DFT results

Y2Sc2GaN5 (Immm) by RS-DDH => calculated band gap Eg 1.3 eV
SrTa2S5O (Cm), -1% uniaxial strain along [001] by DFT (PBEsol) => calculated band gap Eg 1.3 eV
MgHfGa2 (P4/mmm) by MS2 => calculated band gap Eg 0.0 eV
CdZnO2 (P3m1) by HLE17 => calculated band gap Eg 0.7 eV
InGaPSb (P3m1), -1% biaxial strain in the (0001) plane by hybrid DFT (HSE06) => calculated band gap Eg 0.0 eV
PbSe2 (P42/mnm) by DFT (PBEsol) => calculated band gap Eg 0.0 eV
CaS2 (Immm), on the lattice of BaS2 by B3PW91 => calculated band gap Eg 2.2 eV
Ba4Si2SeS7 (P1) by DFT (LDA) => calculated band gap Eg 2.7 eV